Computed values

[RPBE//rev-vdW-DF2] dissociation of adsorbed HCOOH into adsorbed HCO and OH on Rh(111) with 1.9 ethylcyclopentadienyl (EtCp) per nm² already adsorbed, slab cell with a surface area of 1.57 nm² (remark: the reactant is unbound in this method, so this means little): activation barrier from the adsorbed reactant = 0.28 eV
[DFT (r2SCAN)] alpha-quartz SiO2, S-vacancy pair (S_{O}–V_{Si}), charge 0, C1 symmetry, local vibrational mode: the 2nd highest of 2, mostly of atoms other than the defect's S, in a phonon gap (remark: its lab check passed, but had no case like this; the defect's name may not fit its relaxed structure): isotope shift of the harmonic wavenumber (³⁴S in place of ³²S at the defect's S) = -1.6 cm-1
[ωB97M-V/SMD//B3LYP-D4 with no outer waters] aqueous conversion of [Hf(C6H5O3)(OH)(H2O)4]²⁺ (pentagonal bipyramidal, singlet, ligand bound by 1 carbonyl O and 1 phenolic O) to [Hf(C6H5O3)(OH)(H2O)5]²⁺ (dodecahedral, singlet, ligand bound by 1 carbonyl O and 1 phenolic O), balanced by liquid water; ligand, in any protonation state: maltolate (remark: not checked against measurements): standard Gibbs energy change at 25 °C = 16.3 kJ/mol
[DFT (r2SCAN)] indium gallium oxide (amorphous, 2 In per 1 Ga), O atom (bonded to 2 In and 1 Ga; 2.86 Å from the defect) at interstitial H (charge -1; as H on metal; nearest metals Ga at 1.6 Å, In at 2.1 Å, Ga at 3.0 Å, Ga at 3.1 Å and Ga at 3.4 Å) (remark: such values missed their lab check; a learned potential made the glass; usually not the lowest form at this charge): quadrupole coupling C_Q of ¹⁷O = 5.31 MHz, field-gradient asymmetry η = 0.86